Formula; Space group; System; experimental value; Theory; Remark; Result
ferroelectric orthorhombic HfO2; -; -; HfO2 (phase not stated): band gap = 6.0 eV (gate oxide); HSE; -; theoretical energy gap 5.9 eV
TiCoCu2; Pmmm; (110) surface plane, film thickness 8.7 Å; -; GGA-PBEsol; doubtful; magnetization M 0.0 μB per atom
hcp Al; P63/mmc; -; -; r²SCAN; -; electronic density of states near the Fermi level (within about 0.4 eV) 0.402 states/eV per atom
RhPtAl2; P4/mmm; neutral Rh-on-Pt antisite, in-plane strain: -2.25% biaxial, plane: (001), cell size: 32 atoms, μi = μi(pure element); -; GGA-PBE; doubtful: it includes the strain energy of another functional's geometry; formation energy E_f -0.2 eV
Fe2B; I4/mcm; (101) surface, 6.4 Å film; -; GGA-PBEsol; -; "mean NN distance 2.049 angstrom; separation of the film's two opposite outermost atomic planes 5.218 angstrom; minimum nearest-neighbour distance 1.964 angstrom"
ScAlN2; R3m; -; -; PET-OMAD-S (machine-learned potential); -; V/N 12 Å³/atom
GaBNSb; P3m1; neutral N interstitial, 36-atom simulation cell; -; GGA-PBE; -; electronic density of states near the Fermi level (within about 0.4 eV) 0.148 states/eV per atom
CdP2SnS6; R-3; atomically thin sheet, 1L; -; PET-OMAD-S (machine-learned potential); doubtful: it includes the strain energy of another functional's geometry; energy of cleavage 0.0 J/m^2
AgO; -; (101) film, about 8 Å thick; -; LDA; -; work function φ 5.8 eV
InAl4BN6; Cm; -; -; MACE-MPA-0 (machine-learned potential); -; ΔHf -1.0 eV per atom
ordered Ga0.5In0.5N; C2/m; -; -; GGA-PBEsol; doubtful; static relative permittivity 49
ordered BiSeI0.5Br0.5; Pmn21; -; -; PET-OMAD-S (machine-learned potential); -; ΔHf -0.6 eV per atom